aqueous [In(C7H5O3)(OH)(H2O)4]⁺, octahedral, singlet, ligand bound by 1 carboxyl O, protonated at phenolic O; ligand, in any protonation state: salicylate by B3LYP-D4/C-PCM with 12 explicit outer waters → average distance from indium to the coordinated carboxyl oxygen 2.198 angstrom, d_avg(In–OH) 2.092 angstrom, mean In–O(H2O) bond length 2.217 angstrom, number of H-bonds donated by the solute to the outer waters 7, H-bond count with outer waters (solute as acceptor) 4